When Ni4LaGe2 [I4/mcm] is calculated with PBEsol, the V/N is 14.4 Å³/atom.

We ran mTASK on a (010) slab of Bi2NbCaO8 [Cmmm] (slab thickness = 7.1 Å) and found that its electronic density of states near the Fermi level (within about 0.2 eV) is 0.172 states/eV per atom.

We ran r2SCAN on a neutral Pt vacancy (site 1 of 4) in TaPt9Ga2 [P4/mmm] (24-atom cell, from the pure elements) and found that its E_form is 1.79 eV.

When a (110) slab of ZnRh2Ge [P4/mmm] (slab thickness = 6.4 Å) is calculated with r2SCAN, the average nearest-neighbour interatomic distance is 2.526 Å, the slab thickness d between the centres of the outermost atoms is 4.531 Å and the minimum interatomic distance is 2.453 Å.

We ran rVV10 on Cr_W in MoWS2Se2 [Pmn2_1] (1 out of 4) and found that its substitution energy is 0.45 eV.

When a (100) slab of Ag4BaSb2 [P4_2/mnm] (slab thickness = 12.7 Å) is calculated with r2SCAN, the average nearest-neighbour interatomic distance is 2.886 Å, the slab thickness d between the centres of the outermost atoms is 12.52 Å and the minimum interatomic distance is 2.684 Å.

We ran r2SCAN on a neutral Ta-on-Nb antisite in TaNbO5 [C2] (28-atom cell) and found that its average outward breathing displacement of the defect's nearest neighbours is -0.002 Å and its largest host-atom relaxation distance is 0.033 Å.

We ran r2SCAN+SOC on a (100) slab of In2Pd3Sb [Cmcm] (slab thickness = 12.2 Å) (remark: doubtful: it includes the strain energy of another functional's geometry) and found that its E_surf is 1.07 J/m2.